compound  system  method  remark  result
monoclinic HfO2(001) (aminated, bridging NH2: 3.8 nm⁻², bridging OH: 3.8 nm⁻²)  reaction [C6H6N]* + MoO2Cl2 → Cl* + [C6H6N]MoO2Cl at a full inhibitor layer of aniline (bound by aniline + NH2* → C6H6N* + NH3; 3.8 per nm²), less one molecule per cell,, 1.06 nm² periodic slab model  optB88-vdW//r²SCAN+rVV10  not checked against measurements; in the adsorbed product the ligand only bridges to the surface; the slab has a lower form  ΔE, separated reactants → adsorbed products -1.20 eV
bare tungsten(110)  reaction C3H7O* + H2 → iPrOH + H* at a full inhibitor layer of isopropanol (bound by iPrOH → C3H7O* + ½ H2; 4.0 per nm²), supercell area 1.48 nm², p_gas = 10 Pa  transition-state theory on r²SCAN+rVV10  this method missed its lab check on layers' densities and losses; a barrierless path may exist; a higher saddle may lie on the way  lg(k_rev/s⁻¹), T = 250 °C 12.7; log10 of the fraction of impinging molecules that react at 250 °C -5.5
a-SiO2 with a surface OH coverage of 4.1 per nm²  reaction O-H* + HfCl4 → O-HfCl3* + HCl at a full inhibitor layer of (tert-butyl)(dimethylamino)dimethylsilane (bound by SiMe2(tBu)(NMe2) + H* → SiC6H15* + C2H7N; 2.1 per nm²), 1.45 nm² periodic slab model  r²SCAN+rVV10  one patch of a glass that a learned potential made; the slab has a lower form  q_Bader of the reacting O atom at the transition state -1.48 e; q_Bader of the reacting H atom at the transition state 0.48 e; q_Bader of the reacting Hf atom at the transition state 2.50 e; q_Bader of the reacting Cl atom at the transition state -0.51 e
pristine (100) surface of TiN  tricarbonyl(1,3-cyclohexadiene)ruthenium adsorbed on a full inhibitor layer of aniline (bound by aniline → C6H6N* + ½ H2; 4.5 per nm²), 1.78 nm² periodic slab model  transition-state theory on optB88-vdW//r²SCAN+rVV10  not checked against measurements; with estimated vibrations  decadic logarithm of the molecular desorption rate constant in s⁻¹ at 150 °C 12.0
bare Ru(0001)  reaction Al(iBu)3 → Al(iBu)2* + iBu* (Al(iBu)3 = triisobutylaluminium) at a full inhibitor layer of (dimethylamino)trimethylsilane (bound by SiMe3(NMe2) → SiC5H14N* + ½ H2; 1.9 per nm²), less one molecule per cell,, 1.57 nm² cell  rev-vdW-DF2//r²SCAN+rVV10  not checked against measurements  ΔE, separated reactants → adsorbed products -2.38 eV
bare copper(111)  reaction [C3H7O]* + Hf(NMe2)4 → NMe2* + [C3H7O]Hf(NMe2)3 (Hf(NMe2)4 = tetrakis(dimethylamido)hafnium) at a full inhibitor layer of isopropanol (bound by iPrOH → C3H7O* + ½ H2; 3.4 per nm²), less one molecule per cell,, supercell area 1.48 nm², p_gas = 10 Pa  transition-state theory on r²SCAN+rVV10  not checked against measurements; with estimated vibrations  −kB d ln k_des/d(1/T) of the gaseous product at 250 °C 1.02 eV; log₁₀ of the Arrhenius prefactor for desorption of the gaseous reaction product, in s⁻¹, at 250 °C 21.5; log10 of the first-order rate constant for desorption of the gaseous product in s⁻¹ at 250 °C 11.7